{"compound": "NbFeBa2O6", "space_group": "P4/mmm, #123", "system": "neutral Fe on the Nb site (Fe_Nb), 40-atom simulation cell", "method": "optB88-vdW", "remark": "not the ground state", "average DOS within approximately ±0.4 eV of the Fermi level [states/eV per atom]": 0.236, "DOS spin polarization near EF [%]": -26.26, "total magnetic moment per cell [Bohr magnetons]": 20.89, "largest single-site spin moment (m_max) [Bohr magnetons]": 3.744}